At the ωB97M-V//ωB97X-D3(BJ) level, the gas-phase pre-insertion complex of MoI4 and SiF2 leading to Mo(SiF2I)I3 (spin multiplicity 3) (remark: not checked against measurements) shows a H_rel (298 K, separated reactants as zero) of -15.8 kJ/mol. At the ωB97M-V//ωB97X-D3(BJ) level, the reactant complex of the gas-phase ligand exchange AlH(CH3)2 + Al(N(CH3)2)3 → Al(N(CH3)2)(CH3)2 + AlH(N(CH3)2)2 (S = 0) (remark: not checked against measurements) shows a H_rel (298 K, separated reactants as zero) of -145.6 kJ/mol. At the r2SCAN-D4//ωB97X-D3(BJ) level, the product complex of the gas-phase protolysis Ir(cod)Cp + N2H4 → Ir(NH2NH)(cod) + CpH (singlet; cod: 1,5-cyclooctadiene) (remark: not checked against measurements) shows a H_rel (298 K, separated reactants as zero) of 44.3 kJ/mol. According to r2SCAN-D4//ωB97X-D3(BJ), the product complex of the gas-phase protolysis Ni(CH2CHCH2)Cp + HBr → NiCpBr + CH3CHCH2 (singlet) (remark: not checked against measurements) has a H_rel (298 K, separated reactants as zero) of -114.9 kJ/mol. According to r2SCAN-D4//ωB97X-D3(BJ), an intermediate of the gas-phase silylation Ti(N(CH3)2)4 + SiH2Cl2 → Ti(N(CH3)2)3(SiHCl2) + HN(CH3)2 (on the singlet surface, old Ti-N bond retained and new H-N bond formed, other reacting bonds absent) (remark: not checked against measurements) has a H_rel (298 K, separated reactants as zero) of 64.7 kJ/mol. According to ωB97M-V//ωB97X-D3(BJ), the pre-reaction complex of the gas-phase protolysis SiBr2(OH)2 + H2O → SiBr(OH)3 + HBr (S = 0) (remark: not checked against measurements) has a H_rel (298 K, separated reactants as zero) of -30.2 kJ/mol. According to PBE0-D3(BJ)//ωB97X-D3(BJ), the product complex of the gas-phase ligand exchange Cu(acac)2 + AlI3 → Cu(acac)I + Al(acac)I2 (doublet; acac: acetylacetonate) (remark: not checked against measurements) has a H_rel (298 K, separated reactants as zero) of -189.1 kJ/mol. According to ωB97M-V//ωB97X-D3(BJ), the pre-reaction complex of the gas-phase protolysis MoO2Cl2 + CH3SH → MoO2(CH3S)Cl + HCl (S = 0) (remark: not checked against measurements) has a H_rel (298 K, separated reactants as zero) of -30.7 kJ/mol. According to PBE0-D3(BJ)//ωB97X-D3(BJ), the encounter complex of the gas-phase O transfer NiCl2 + N2O → NiOCl2 + N2 (spin multiplicity 3) (remark: not checked against measurements) has a H_rel (298 K, separated reactants as zero) of -24.6 kJ/mol. According to PW6B95-D3(BJ)//ωB97X-D3(BJ), the product complex of the gas-phase silylation Sc(Me-amd)Cp2 + SiH4 → Sc(Me-amd)(SiH3)Cp + CpH (singlet; Me-amd: N,N'-dimethylacetamidinate) (remark: not checked against measurements) has a H_rel (298 K, separated reactants as zero) of 144.5 kJ/mol. At the PW6B95-D3(BJ)//ωB97X-D3(BJ) level, the reactant complex of the gas-phase ligand exchange MoCp(CO)2(NO) + Al(CH3)3 → Mo(CH3)(CO)2(NO) + Al(CH3)2Cp (S = 0) (remark: not checked against measurements) shows a H_rel (298 K, separated reactants as zero) of -47.6 kJ/mol. According to PW6B95-D3(BJ)//ωB97X-D3(BJ), the reactant complex of the gas-phase ligand exchange Cu(iPr-amd) + TiCl4 → CuCl + Ti(iPr-amd)Cl3 (singlet; iPr-amd: N,N'-diisopropylacetamidinate) (remark: not checked against measurements) has a H_rel (298 K, separated reactants as zero) of -107.4 kJ/mol.